DFT results

Q: What does ωB97M-V/SMD//B3LYP-D4 with no outer waters give for [Ru(C3H2O4)2(OH)(H2O)]²⁻ in aqueous solution (octahedral, doublet, ligand bound by 4 carboxyl O; ligand, in any protonation state: malonate)?
A: The smallest Ru–O_carboxyl WBI is 0.35, the max WBI(Ru–O_carboxyl) is 0.41, the Ru-OH bond order (Wiberg) is 0.65 and the WBI(Ru–OH₂) is 0.26.